Crystal & Space group & System & Theory & Result \\
\hline
MoSi (100) surface & P4/nmm & MoSi-terminated, with MoSi beneath & DFT (r2SCAN) & Δz of surface Mo (positive away from the slab center) -0.14 Å; Δz of surface Si (positive away from the slab center) -0.04 Å \\
CaAl2Ge2 (0001) surface & P-3m1 & terminated by a half-occupied layer of Ca, with Ge beneath & DFT (r2SCAN) & Δz of surface Ca (positive away from the slab center) -0.43 Å \\
charge-disproportionated CaFeO3 (010) surface & - & terminated by 2 O, with Ca beneath & DFT (r2SCAN) & Δz of surface O (positive away from the slab center) -0.18 Å \\
SrHfSb2 (0001) surface & R-3m & terminated by a half-occupied layer of Sr, with Sb beneath & r2SCAN+rVV10 & Δz of surface Sr (positive away from the slab center) -0.38 Å \\
BaTe3 & P-421m & (100) surface, ending in Te over BaTe & r2SCAN+rVV10 & Δz of surface Te (positive away from the slab center) 0.06 Å \\
AgCu2AsS4 & I-42m & (001) surface, ending in half a plane of Cu over 2 S & DFT (r2SCAN) & Δz of surface Cu (positive away from the slab center) -1.05 Å \\
Pd13B2 & P-1 & (131) surface, ending in Pd13B2 over Pd13B2 & DFT (r2SCAN) & Δz of surface B (positive away from the slab center) 0.00 Å \\
D019 Mn3Ga (10-11) surface & P63/mmc & terminated by 2 Mn, with MnGa beneath & DFT (r2SCAN) & Δz of surface Mn (positive away from the slab center) -0.12 Å \\